Computed values

CuO, 2D sheet by DFT-PBEsol -> near-Fermi-level density of states (DOS, window half-width ≈ 0.4 eV) 0.453 states/eV per atom
hexagonal Hf3Ti2Ga3 (P6_3/mcm) by DFT (LDA) (remark: doubtful: the average over energy may be far from the value at the Fermi level itself, and can even change the other way) -> near-Fermi-level density of states (DOS, window half-width ≈ 0.4 eV) 0.894 states/eV per atom